crystal & symmetry & system & method & result \\
\hline
Sc3In2Te6 & C2/m & Bi substituting for In, 1 in 6 & r2SCAN+SOC & near-Fermi-level density of states (DOS, window half-width ≈ 0.4 eV) 0.206 states/eV per atom \\
9R-BaRuO₃ & R3̄m & Rb_Ba (site 2 of 2), substituted fraction x = 1/6 & DFT-HSE06 & near-Fermi-level density of states (DOS, window half-width ≈ 0.4 eV) 0.332 states/eV per atom \\
rhombohedral Zr₃Ag₃S₈ & R3̄m & - & DFT-PBEsol & near-Fermi-level density of states (DOS, window half-width ≈ 0.4 eV) 0.278 states/eV per atom \\
orthorhombic CaLa₂Cu₄Si₄ & Immm & neutral La_Cu (4-fold site), 33-site supercell & DFT-HSE06 & near-Fermi-level density of states (DOS, window half-width ≈ 0.4 eV) 0.363 states/eV per atom \\
monoclinic Ta₂Nb₉ & C2/m & - & SCAN & near-Fermi-level density of states (DOS, window half-width ≈ 0.4 eV) 1.390 states/eV per atom \\
T2-Ta₅B₂Si & - & neutral Va_Ta (9-fold site), 32-site supercell & DFT-HSE06 & near-Fermi-level density of states (DOS, window half-width ≈ 0.4 eV) 0.272 states/eV per atom \\
tetragonal MgCoNi₂C & P4/mmm & neutral Co_Ni, 30-site supercell & DFT-PBEsol & near-Fermi-level density of states (DOS, window half-width ≈ 0.4 eV) 0.662 states/eV per atom \\
cubic CuSbF₆ & Fm3̄m & neutral Cuᵢ, 32-site supercell & r2SCAN-L & near-Fermi-level density of states (DOS, window half-width ≈ 0.4 eV) 0.228 states/eV per atom; net μ_spin per cell 0.001 Bohr magnetons; largest on-site spin moment 0.000 Bohr magnetons \\